[ωB97M-V//r²SCAN+rVV10 with a CCSD(T) cluster correction] amorphous SiO2 with 4.1 F per nm², ligand transfer F* + AlH(CH3)2 → H* + AlF(CH3)2, which hands H to a top Si atom (originally bonded to 3 O and 1 F), 1.45 nm² cell (remark: r2SCAN+rVV10 missed its lab check on barriers; a higher saddle may lie on the way; one patch of a glass that a learned potential made; the surface is metastable, as it has a lower form): activation energy from the adsorbed state = 0.53 eV, transition-state energy relative to the separated reactants = -0.16 eV, barrier for the reverse step, starting from the adsorbed products = 0.56 eV, overall barrier including desorption (largest rise from any state to a later one) = 0.53 eV